Simulation summary

Compound	System	Theory	Remark	Result
gas-phase reaction LaCl3(OH2) → LaCl3 + H2O	-	PBE0-D3(BJ)	-	d(La-O) to the leaving ligand in the reactant 2.537 Å; summed Wiberg-Mayer bond order to the departing ligand 0.33; relaxed force constant of the dissociating bond 63 N/m; total Bader charge of the departing ligand in the reactant complex 0.05 e; electronic dissociation energy to unrelaxed fragments 100 kJ mol⁻¹
interstitial O in amorphous In-Ga oxide (In:Ga = 1:1)	at a site where it rests at charge 0 as a peroxide ion, with O bonded to Ga at 1.89 Å, In at 2.21 Å, and O bonded to In at 2.15 Å, Ga at 2.27 Å, In at 2.37 Å	HSE06	a learned potential made the glass; not checked against measurements, and a related check on crystals missed; the RPA puts such levels lower in energy; one site in one model	(0/2−) level's depth below the conduction band minimum 0.94 eV
GaAs	Sb$_{Ga}$ defect, in the q = +2 charge state	HSE06	from a small supercell, whose images affect the defect strongly	d(Sb–As) for the 4 closest As atoms 2.60 Å; harmonic antimony–arsenic stretch constant for the 4 closest arsenic atoms 6.7 eV/Å²
gaseous GeF2(OH)2	name: difluorodihydroxygermane	PBE0-D3(BJ)//ωB97X-D3(BJ)	not checked against measurements	ionisation energy (vertical) 12.64 eV; adiabatic IP 11.85 eV; EA_adiab 0.77 eV; vertical detachment energy of the anion 3.06 eV